Compound & System & Functional & Bader charge of the K atom (defect charge +1) [e] \\
\hline
rhombohedral BTO & K interstitial (K$_{i}$) & DFT (r2SCAN) & 0.70 \\